Simulation summary

L10 VRh by HSE06 → calculated band gap 0.00 eV
WSbBi in I4/mmm by HSE06 → calculated band gap 0.00 eV
Ni7Li3 in #12 by LDA → calculated band gap 0.00 eV
C5H13Cl3N2Zn in P21, at 2 GPa by DD-PBE0 → calculated band gap 8.66 eV